Calculated properties

[r2SCAN] hydrogen interstitial (H_i) in a-In-Ga-Zn-O with In:Ga:Zn = 1:4:1 (remark: a learned potential made the glass; not checked against measurements; some of its traps are shallow in r2SCAN, and may ionise in a larger cell): standard deviation over sites of the energy as a hydroxyl beside two trapped electrons less that as a hydride (charge -1) = 0.51 eV
[HISS] H_i in a-Ga₂O₃ (remark: a learned potential made the glass; not checked against measurements; some of its traps are shallow in r2SCAN, and may ionise in a larger cell): standard deviation over sites of the energy as a hydroxyl beside two trapped electrons less that as a hydride (charge -1) = 0.52 eV
[HSE06] interstitial H in amorphous In-Ga-Zn oxide (In:Ga:Zn = 2:1:1) (remark: a learned potential made the glass; not checked against measurements; some of its traps are shallow in r2SCAN, and may ionise in a larger cell): standard deviation over sites of the energy as a hydroxyl beside two trapped electrons less that as a hydride (charge -1) = 0.42 eV
[HSE06 (relaxed in HSE06)] H at an interstitial site in amorphous In-Zn oxide (In:Zn = 5:1 at. ratio) (remark: a learned potential made the glass; not checked against measurements; some of its traps are shallow in r2SCAN, and may ionise in a larger cell): standard deviation over sites of the energy as a hydroxyl beside two trapped electrons less that as a hydride (charge -1) = 0.37 eV
[r2SCAN] hydrogen interstitial (H_i) in a-In-Ga-Zn-O with In:Ga:Zn = 5:1:6 (remark: a learned potential made the glass; not checked against measurements; some of its traps are shallow in r2SCAN, and may ionise in a larger cell): standard deviation over sites of the energy as a hydroxyl beside two trapped electrons less that as a hydride (charge -1) = 0.44 eV
[HSE06 (relaxed in HSE06)] H at an interstitial site in amorphous Ga-Zn oxide (Ga:Zn = 1:2 at. ratio) (remark: a learned potential made the glass; not checked against measurements; some of its traps are shallow in r2SCAN, and may ionise in a larger cell): standard deviation over sites of the energy as a hydroxyl beside two trapped electrons less that as a hydride (charge -1) = 0.26 eV
[HSE06 (relaxed in HSE06)] hydrogen interstitial (H_i) in a-In-Ga-Zn-O with In:Ga:Zn = 3:2:1 (remark: a learned potential made the glass; not checked against measurements; some of its traps are shallow in r2SCAN, and may ionise in a larger cell): standard deviation over sites of the energy as a hydroxyl beside two trapped electrons less that as a hydride (charge -1) = 0.45 eV
[DD-PBE0] interstitial H in amorphous In-Ga-Zn oxide (In:Ga:Zn = 2:2:1) (remark: a learned potential made the glass; not checked against measurements; some of its traps are shallow in r2SCAN, and may ionise in a larger cell): standard deviation over sites of the energy as a hydroxyl beside two trapped electrons less that as a hydride (charge -1) = 0.38 eV
[HSE06] H_i in a-InGaZnO₄ (remark: a learned potential made the glass; not checked against measurements; some of its traps are shallow in r2SCAN, and may ionise in a larger cell): standard deviation over sites of the energy as a hydroxyl beside two trapped electrons less that as a hydride (charge -1) = 0.45 eV
[HISS] hydrogen interstitial (H_i) in a-In-Ga-Zn-O with In:Ga:Zn = 1:1:4 (remark: a learned potential made the glass; not checked against measurements; some of its traps are shallow in r2SCAN, and may ionise in a larger cell): standard deviation over sites of the energy as a hydroxyl beside two trapped electrons less that as a hydride (charge -1) = 0.46 eV
[DD-PBE0] hydrogen interstitial (H_i) in a-In-Ga-Zn-O with In:Ga:Zn = 4:2:3 (remark: a learned potential made the glass; not checked against measurements; some of its traps are shallow in r2SCAN, and may ionise in a larger cell): standard deviation over sites of the energy as a hydroxyl beside two trapped electrons less that as a hydride (charge -1) = 0.37 eV
[DD-PBE0] interstitial H in amorphous In-Ga-Zn oxide (In:Ga:Zn = 3:1:1) (remark: a learned potential made the glass; not checked against measurements; some of its traps are shallow in r2SCAN, and may ionise in a larger cell): standard deviation over sites of the energy as a hydroxyl beside two trapped electrons less that as a hydride (charge -1) = 0.37 eV
[r2SCAN] hydrogen interstitial (H_i) in a-In-Ga-Zn-O with In:Ga:Zn = 4:1:1 (remark: a learned potential made the glass; not checked against measurements; some of its traps are shallow in r2SCAN, and may ionise in a larger cell): standard deviation over sites of the energy as a hydroxyl beside two trapped electrons less that as a hydride (charge -1) = 0.38 eV
[HISS] interstitial H in amorphous In-Ga oxide (In:Ga = 3:1) (remark: a learned potential made the glass; not checked against measurements; some of its traps are shallow in r2SCAN, and may ionise in a larger cell): standard deviation over sites of the energy as a hydroxyl beside two trapped electrons less that as a hydride (charge -1) = 0.75 eV
[HSE06 (relaxed in HSE06)] interstitial H in amorphous In-Zn oxide (In:Zn = 1:1) (remark: a learned potential made the glass; not checked against measurements; some of its traps are shallow in r2SCAN, and may ionise in a larger cell): standard deviation over sites of the energy as a hydroxyl beside two trapped electrons less that as a hydride (charge -1) = 0.54 eV